First-principles data

compound & case & functional & remark & result \\
\hline
transition state for the gas-phase protolysis reaction WF6 + HI → WF5I + HF & singlet path & ωB97X-D3(BJ) & - & magnitude of the imaginary frequency 804 cm-1; total Hirshfeld charge on the first reactant's atoms -0.12 e \\
first-order saddle point along the gas-phase oxidative-addition pathway from RhCl(PF3) + H2O to RhH(OH)Cl(PF3) & triplet path & ωB97X-D3(BJ) & - & magnitude of the imaginary frequency 980 cm-1; total Hirshfeld charge on the first reactant's atoms 0.13 e; net spin population on the first reactant's atoms 1.82 \\
gas-phase protonolysis TS for MoCl4 + HN(CH3)2 → Mo(N(CH3)2)Cl3 + HCl & triplet path & ωB97X-D3(BJ) & - & magnitude of the imaginary frequency 234 cm-1; total Hirshfeld charge on the first reactant's atoms -0.10 e; net spin population on the first reactant's atoms 1.90 \\
transition state of the gas-phase silylation Pt(CH3)3Cp + Si2H6 → Pt(SiH3)(CH3)2Cp + SiH3CH3 & singlet path & ωB97X-D3(BJ) & - & magnitude of the imaginary frequency 193 cm-1; Pt-Si distance (additional bond between the two reactants) 2.43 Å; Pt-Si Mayer bond order (additional bond between the two reactants) 0.60; total Hirshfeld charge on the first reactant's atoms -0.01 e \\
the transition state of the gas-phase ligand exchange TaI5 + Si2H6 → TaHI4 + SiH3SiH2I & singlet path & ωB97X-D3(BJ) & - & magnitude of the imaginary frequency 145 cm-1; Ta-Si distance (additional bond between the two reactants) 3.34 Å; Ta-Si Mayer bond order (additional bond between the two reactants) 0.18; total Hirshfeld charge on the first reactant's atoms 0.07 e \\
gas-phase protonolysis TS for MoCl5 + (CH3)3CNH2 → Mo((CH3)3CNH)Cl4 + HCl & doublet path & ωB97X-D3(BJ) & - & magnitude of the imaginary frequency 648 cm-1; total Hirshfeld charge on the first reactant's atoms -0.09 e; net spin population on the first reactant's atoms 1.00 \\
the transition state of the gas-phase ligand exchange Si(CH3)4 + AlCl3 → SiCl(CH3)3 + Al(CH3)Cl2 & singlet path & ωB97X-D3(BJ) & - & magnitude of the imaginary frequency 240 cm-1; total Hirshfeld charge on the first reactant's atoms 0.22 e \\
the transition state of the gas-phase ligand exchange Ir(acac)(CO)2 + BCl3 → IrCl(CO)2 + BCl2OC(CH3)(CHC(CH3)(O)) & singlet path, step 2 of 2; acac: acetylacetonate & ωB97X-D3(BJ) & - & magnitude of the imaginary frequency 46 cm-1; total Hirshfeld charge on the first reactant's atoms 0.22 e \\
the transition state of the gas-phase oxidative addition CoCp(CO) + NH3 → CoH(NH2)Cp(CO) & triplet path & ωB97X-D3(BJ) & - & magnitude of the imaginary frequency 705 cm-1; total Hirshfeld charge on the first reactant's atoms 0.08 e; net spin population on the first reactant's atoms 1.91 \\
transition state for MoOCl4 + cyclo[OSiH2OSiH2] → MoO(OSiH2OSiH2Cl)Cl3 in the gas phase & singlet path; second reactant: a molecular model of a siloxane ring of two Si; surface modeled: silica & ωB97X-D3(BJ) & - & magnitude of the imaginary frequency 154 cm-1; total Hirshfeld charge on the first reactant's atoms 0.05 e \\
transition state of the gas-phase reaction Mo(CO)5 + Si(OH)(NH2)3 → MoH(OSi(NH2)3)(CO)5 & singlet path; second reactant: a molecular model of a silanol on nitride; surface modeled: silicon nitride & ωB97X-D3(BJ) & - & magnitude of the imaginary frequency 1152 cm-1; C-H distance (additional bond between the two reactants) 1.62 Å; C-H Mayer bond order (additional bond between the two reactants) 0.24; total Hirshfeld charge on the first reactant's atoms 0.21 e \\
transition state of the gas-phase ligand exchange Mo(N(CH3)2)4 + SiH2Cl2 → Mo(N(CH3)2)3Cl + SiH2ClN(CH3)2 & singlet path & ωB97X-D3(BJ) & - & magnitude of the imaginary frequency 70 cm-1; total Hirshfeld charge on the first reactant's atoms -0.05 e \\
transition state for the gas-phase silylation reaction SiH2Cl2 + SiHCl3 → SiHCl2SiCl3 + H2 & singlet path & ωB97X-D3(BJ) & - & magnitude of the imaginary frequency 1210 cm-1; Si-H distance (additional bond between the two reactants) 1.61 Å; Si-H Mayer bond order (additional bond between the two reactants) 0.35; total Hirshfeld charge on the first reactant's atoms 0.08 e \\
transition state of the gas-phase abstraction Ir(acac)(cod) + H → Ir(cyclo[CH2CH2CHCHCH2CHCHCH])(acac) + H2 & doublet path; acac: acetylacetonate, cod: 1,5-cyclooctadiene & ωB97X-D3(BJ) & - & magnitude of the imaginary frequency 1345 cm-1; total Hirshfeld charge on the first reactant's atoms 0.04 e; net spin population on the first reactant's atoms 0.53 \\
gas-phase ligand-exchange TS for GaF3 + BH3 → GaHF2 + BH2F & singlet path, step 2 of 2 & ωB97X-D3(BJ) & - & magnitude of the imaginary frequency 189 cm-1; Ga-B distance (additional bond between the two reactants) 2.58 Å; Ga-B Mayer bond order (additional bond between the two reactants) 0.17; total Hirshfeld charge on the first reactant's atoms -0.06 e \\
transition state of the gas-phase reaction Si(CH3)3(N(CH3)2) + Si(NH2)4 → Si(CH3)3(NH2) + Si(NH2)3(N(CH3)2) & singlet path, step 1 of 2; second reactant: a molecular model of an amino group; surface modeled: silicon nitride & ωB97X-D3(BJ) & - & magnitude of the imaginary frequency 157 cm-1; total Hirshfeld charge on the first reactant's atoms 0.04 e \\
saddle point for MoCl5 + Si(OH)2(OSiH3)2 → Mo(OSi(OH)(OSiH3)2)Cl4 + HCl on the gas-phase potential energy surface & doublet path; second reactant: a molecular model of a geminal silanol; surface modeled: silica & ωB97X-D3(BJ) & - & magnitude of the imaginary frequency 1011 cm-1; total Hirshfeld charge on the first reactant's atoms 0.04 e; net spin population on the first reactant's atoms 0.99 \\
gas-phase protonolysis TS for Zn(C2H5)2 + CH3CH(CH3)OH → Zn(CH3CH(CH3)O)(C2H5) + C2H6 & singlet path & ωB97X-D3(BJ) & - & magnitude of the imaginary frequency 1419 cm-1; Zn-H distance (additional bond between the two reactants) 1.85 Å; Zn-H Mayer bond order (additional bond between the two reactants) 0.12; total Hirshfeld charge on the first reactant's atoms 0.11 e \\
transition state of the gas-phase protolysis Rh(EtCp)(CO)2 + HI → RhI(CO)2 + EtCpH & singlet path; EtCpH: 1-ethylcyclopentadiene & ωB97X-D3(BJ) & - & magnitude of the imaginary frequency 1178 cm-1; total Hirshfeld charge on the first reactant's atoms 0.40 e \\
the transition state of the gas-phase ligand exchange SiCl4 + SiH(CH3)3 → SiHCl3 + SiCl(CH3)3 & singlet path & ωB97X-D3(BJ) & - & magnitude of the imaginary frequency 210 cm-1; Si-Si distance (additional bond between the two reactants) 3.02 Å; Si-Si Mayer bond order (additional bond between the two reactants) 0.15; total Hirshfeld charge on the first reactant's atoms -0.22 e \\
transition state of the gas-phase reaction Mo(cyclo[CH2CHCHCHCHCHCH])(CO)2 + C6H5OH → MoH(cyclo[CH2CHCHCHCHCHCH])(OC6H5)(CO)2 & singlet path; second reactant: a molecular model of a phenolic hydroxyl; surface modeled: an oxidised carbon mask, or a resist & ωB97X-D3(BJ) & - & magnitude of the imaginary frequency 1128 cm-1; C-H distance (additional bond between the two reactants) 1.78 Å; C-H Mayer bond order (additional bond between the two reactants) 0.12; total Hirshfeld charge on the first reactant's atoms 0.23 e \\
transition state of the gas-phase reaction CoCp(CO)2 + SiH(NH2)3 → CoH(CO)2 + Si(NH2)3(cyclo[CHCHCHCHCH]) & singlet path; second reactant: a molecular model of a hydride on nitride; surface modeled: silicon nitride & ωB97X-D3(BJ) & another of the model's groups binds in the highest saddle, which may lie too low & magnitude of the imaginary frequency 84 cm-1; Co-Si distance (additional bond between the two reactants) 2.45 Å; Co-Si Mayer bond order (additional bond between the two reactants) 0.38; C-H distance (additional bond between the two reactants) 1.85 Å; C-H Mayer bond order (additional bond between the two reactants) 0.17; total Hirshfeld charge on the first reactant's atoms -0.04 e \\
activated complex in the gas-phase abstraction reaction of CoCl2 with atomic hydrogen that yields CoCl and HCl & triplet path & ωB97X-D3(BJ) & - & magnitude of the imaginary frequency 490 cm-1; Co-H distance (additional bond between the two reactants) 1.52 Å; Co-H Mayer bond order (additional bond between the two reactants) 0.63; total Hirshfeld charge on the first reactant's atoms -0.08 e; net spin population on the first reactant's atoms 2.10 \\
the transition state of the gas-phase reaction Al(CH3CH(CH3)O)(CH3)2 + Si(OH)2(OSiH3)2 → Al(OSi(OH)(OSiH3)2)(CH3CH(CH3)O)(CH3) + CH4 & singlet path; second reactant: a molecular model of a geminal silanol; surface modeled: silica & ωB97X-D3(BJ) & - & magnitude of the imaginary frequency 1266 cm-1; Al-H distance (additional bond between the two reactants) 1.80 Å; Al-H Mayer bond order (additional bond between the two reactants) 0.15; total Hirshfeld charge on the first reactant's atoms 0.06 e \\
transition state for the gas-phase protolysis reaction SiCl4 + HN(CH3)2 → SiCl3N(CH3)2 + HCl & singlet path & ωB97X-D3(BJ) & - & magnitude of the imaginary frequency 140 cm-1; total Hirshfeld charge on the first reactant's atoms -0.33 e \\
gas-phase ligand-exchange TS for Nb(CH3)3Cl2 + Si2H6 → NbH(CH3)2Cl2 + CH3SiH2SiH3 & singlet path & ωB97X-D3(BJ) & - & magnitude of the imaginary frequency 253 cm-1; Nb-Si distance (additional bond between the two reactants) 2.68 Å; Nb-Si Mayer bond order (additional bond between the two reactants) 0.46; Nb-H distance (additional bond between the two reactants) 2.47 Å; Nb-H Mayer bond order (additional bond between the two reactants) 0.12; total Hirshfeld charge on the first reactant's atoms -0.04 e \\
gas-phase transition state en route from RuO4 and SiH4 to the addition product RuO2(SiH3O)(OH) & singlet path & ωB97X-D3(BJ) & - & magnitude of the imaginary frequency 628 cm-1; total Hirshfeld charge on the first reactant's atoms -0.04 e \\
the transition state of the gas-phase ligand exchange Cu(dmap)2 + BH3 → CuH(dmap) + BH2OCH(CH2N(CH3)2)(CH3) & doublet path, step 2 of 2; dmap: 1-dimethylamino-2-propoxide & ωB97X-D3(BJ) & - & magnitude of the imaginary frequency 438 cm-1; Cu-B distance (additional bond between the two reactants) 2.47 Å; Cu-B Mayer bond order (additional bond between the two reactants) 0.19; total Hirshfeld charge on the first reactant's atoms 0.30 e; net spin population on the first reactant's atoms 0.87 \\
transition state of the gas-phase ligand exchange Ir(acac)(CO)2 + SiH2I2 → IrI(CO)2 + SiH2IOC(CH3)(CHC(CH3)(O)) & singlet path, step 1 of 2; acac: acetylacetonate & ωB97X-D3(BJ) & - & magnitude of the imaginary frequency 57 cm-1; total Hirshfeld charge on the first reactant's atoms 0.08 e \\
gas-phase protonolysis TS for TiBr4 + (CH3)3CNH2 → Ti((CH3)3CNH)Br3 + HBr & singlet path & ωB97X-D3(BJ) & - & magnitude of the imaginary frequency 823 cm-1; total Hirshfeld charge on the first reactant's atoms -0.18 e \\
transition state for the gas-phase silylation reaction Si(CH3)4 + Si2H6 → CH3Si(CH3)2SiH3 + SiH3CH3 & singlet path & ωB97X-D3(BJ) & - & magnitude of the imaginary frequency 378 cm-1; Si-Si distance (additional bond between the two reactants) 2.67 Å; Si-Si Mayer bond order (additional bond between the two reactants) 0.34; total Hirshfeld charge on the first reactant's atoms 0.21 e \\
transition state of the gas-phase silylation Cu(dmap)2 + SiH4 → Cu(SiH3)(dmap) + Hdmap & doublet path; Hdmap: 1-dimethylamino-2-propanol, dmap: 1-dimethylamino-2-propoxide & ωB97X-D3(BJ) & - & magnitude of the imaginary frequency 581 cm-1; total Hirshfeld charge on the first reactant's atoms 0.37 e; net spin population on the first reactant's atoms 1.00 \\